First-principles data

An O atom (bonded to 4 Zn; 3.02 Å from the defect) at interstitial H (charge -1; as a hydroxyl; nearest metals Zn at 2.3 Å, Zn at 2.4 Å, Zn at 2.7 Å, In at 2.7 Å and In at 3.0 Å) in a-InZnO (In:Zn = 2:1) was studied in HSE06 on r²SCAN geometries (remark: such values missed their lab check; a learned potential made the glass; it may ionize in a larger cell; metals trap two of the electrons, and in HSE06 such forms are almost never as stable as charge +1), where its ¹⁷O QCC (C_Q) equals 2.08 MHz.
Within HSE06 on r²SCAN geometries, an O atom (bonded to 1 In, 1 Ga and 2 Zn; 3.93 Å from the defect) at interstitial H (charge -1; as H on metal; nearest metals Ga at 1.6 Å, Ga at 1.8 Å, Zn at 2.8 Å, Ga at 3.1 Å and In at 3.2 Å) in a-InGaZnO (In:Ga:Zn = 1:4:1) (remark: such values missed their lab check; a learned potential made the glass; usually not the lowest form at this charge) is found to have a ¹⁷O QCC (C_Q) of 3.46 MHz.
An O atom (bonded to 2 Ga; to 1 In and 2 Ga without the defect; 2.51 Å from the defect) at interstitial H (charge -1; as H on metal; nearest metals In at 1.7 Å, Ga at 2.3 Å, Ga at 2.7 Å, Ga at 2.9 Å and Ga at 3.0 Å) in a-InGaO (In:Ga = 1:5) was studied in DFT (r2SCAN) (remark: such values missed their lab check; a learned potential made the glass; usually not the lowest form at this charge; includes a lasting rearrangement of the glass), where its ¹⁷O QCC (C_Q) equals -6.19 MHz and its electric field gradient asymmetry parameter equals 0.85.
An O atom (bonded to 1 In and 3 Zn at 1.93 to 2.12 Å) in amorphous In-Ga-Zn oxide (In:Ga:Zn = 2:1:3) (defect-free, quenched sample 6) was studied in r²SCAN with semicore states (remark: such values missed their lab check; a learned potential made the glass), where its ¹⁷O QCC (C_Q) equals 1.08 MHz.
An O atom (bonded to 3 In and 1 Zn; to 4 In without the defect; 3.77 Å from the defect) at an O vacancy (charge +2; the missing O was bonded to 3 In and 1 Ga; nearest metals In at 2.4 Å, In at 2.4 Å, In at 2.5 Å, Ga at 2.6 Å and Ga at 2.6 Å) in amorphous In-Ga-Zn oxide (In:Ga:Zn = 2:3:1) was studied in DFT (r2SCAN) (remark: such values missed their lab check; a learned potential made the glass; includes a lasting rearrangement of the glass), where its ¹⁷O QCC (C_Q) equals 3.31 MHz and its electric field gradient asymmetry parameter equals 0.41.
Within DFT (r2SCAN), an O atom (bonded to 2 Ga and 1 Zn; 3.50 Å from the defect) at interstitial H (charge +1; as a hydroxyl; nearest metals Zn at 2.3 Å, Ga at 2.4 Å, Ga at 2.9 Å, Zn at 3.0 Å and Ga at 3.1 Å) in a-GaZnO (Ga:Zn = 2:1) (remark: such values missed their lab check; a learned potential made the glass; includes a lasting rearrangement of the glass) is found to have a ¹⁷O QCC (C_Q) of 5.87 MHz and an electric field gradient asymmetry parameter of 0.62.